Simulation summary

GaBNP (space group P-6m2, #187), +2.4% biaxial strain in the (0001) plane; PBE+D3(BJ); lattice strain perpendicular to the (0001) planes: -0.122 %
ordered MoTe<sub>1.5</sub>S<sub>0.5</sub>, isolated sheet; DFT (PBEsol) (remark: doubtful); VBM depth below vacuum: 4.74 eV
MnScB<sub>4</sub> (space group Pbam, #55); DFT (PBE); magnetization M: 0.14 Bohr magnetons per atom
CuPt-ordered InP<sub>0.5</sub>As<sub>0.5</sub> (space group R3m, #160); PET-OMat-S+D3(BJ) (machine-learned potential); elastic constant C<sub>44</sub>: 24.53 GPa; polycrystalline Poisson's ratio ν (Hill average): 0.293; Vickers hardness H<sub>V</sub> from an empirical formula: 4.234 GPa; longitudinal wave velocity of the polycrystalline aggregate: 4.315 km/s; transverse elastic wave velocity in the polycrystal: 2.333 km/s; θ<sub>D</sub>^el: 258.3 K
manganese phosphorus trisulfide (space group C2/m, #12); LDA+U; magnetization M: 0.00 Bohr magnetons per atom
ScB<sub>2</sub>As<sub>3</sub> (space group Cmc2<sub>1</sub>, #36), at 16 GPa; DFT (r2SCAN); average DOS within approximately ±0.4 eV of the Fermi level: 0.234 states/eV per atom
TaTiC<sub>2</sub> (space group P4/mmm, #123), +2% uniaxial strain along [100], other dimensions held; DFT (PBEsol) (remark: without LO-TO splitting); maximum zone-center phonon frequency (no LO-TO splitting): 635 cm⁻¹
CdMg<sub>2</sub>PCl<sub>3</sub> (space group P4/mmm, #123); DFT (PBE); isotropic shear modulus μ (Hill approximation): 29.93 GPa; E<sub>VRH</sub>: 75.46 GPa; elastic constant C<sub>11</sub>: 92.32 GPa; elastic constant C<sub>12</sub>: 24.21 GPa; elastic constant C<sub>13</sub>: 33.29 GPa; elastic constant C<sub>33</sub>: 110.3 GPa
ordered Sn<sub>0.25</sub>Ge<sub>0.75</sub>Se (space group Pm, #6); GLLB-SC; m<sub>e</sub>*: 0.24 m_e
Al<sub>4</sub>NiRhRu<sub>2</sub> (space group R-3m, #166), -3% uniaxial strain along [0001], other dimensions held; PW91; average DOS within approximately ±0.2 eV of the Fermi level: 0.186 states/eV per atom; energy relative to the unstrained structure: 14.16 meV/atom; uniaxial stress (+ tensile, − compressive): -11.99 GPa
TiMoS3 (space group P21/m), -2.25% biaxial strain in the (001) plane, other dimensions held; DFT (PBEsol); theoretical E<sub>g</sub>: 0.00 eV
KLaSi4 (space group Pmmm), +3% biaxial strain in the (100) plane; DFT (PBE); average DOS within approximately ±0.2 eV of the Fermi level: 0.416 states/eV per atom; mean biaxial stress (tension positive): 1.846 GPa